DFT results

trigonal In2AlNAs2(11-20) (P3m1, no. 156), t_film = 7.9 Å | PBEsol | surface energy per unit area 0.5 J/m^2
cubic Li3NbO4 (I-43m, no. 217), P_O defect (next to 5 Li and 1 Nb), 1/16 substitution | r²SCAN | net magnetic moment of the simulation cell (spin only) 1 μB | maximum site-projected spin moment 0.469 μB
monoclinic Nb2ZrVB3 (Cm, no. 8) | PET-OMAD-S (machine-learned potential) | volume per atom 13 Å³/atom
orthorhombic MgNi2Pd2Ag4 (Immm, no. 71) | EAM (force field) | bulk modulus B 113 GPa
RuCoAg2 (P-3m1) | SevenNet-l3i5 (machine-learned potential) | elastic stiffness coefficient c44 18.72 GPa | Poisson's ratio νH in the Hill approximation 0.391
trigonal MgCd2Se3(10-10) (P-3m1, no. 164), t_film = 13.7 Å | r²SCAN | conduction band minimum below the vacuum level 5.1 eV
monoclinic W3Si5C8 (Pm, no. 6), P_C defect (site 7 of 8), 1/16 substitution | r²SCAN | lattice parameter a 5.820 Å | b-axis lattice constant 3.158 Å | c lattice constant 10.22 Å | mean dopant-site bond length (CN = 4) 2.286 Å | change in average atomic volume 3.362 %
tetragonal Ti3MoGa2(110) (P4/mmm, no. 123), t_film = 6.8 Å | HSE06 | work function φ 4.6 eV
ZrTiVN3 (P3m1), Hf substituting for Zr, 1 in 4 | LDA (remark: doubtful: the cells may differ in a second way, such as a distortion that only some of them made, so their differences needn't come from the stated change) | electronic density of states near the Fermi level (within about 0.4 eV) 0.505 states/eV per atom
trigonal ScPtZn (P31m, no. 157), neutral Sc_Zn defect, periodic cell with 27 atoms | PBEsol | electronic density of states near the Fermi level (within about 0.4 eV) 0.669 states/eV per atom
SiTe2, sheet | PBEsol+D3(BJ) | VBM depth below vacuum 5.3 eV
Al2B4N5P (R3), sheet, 2 layers | TASK (remark: doubtful) | VBM depth below vacuum 5.4 eV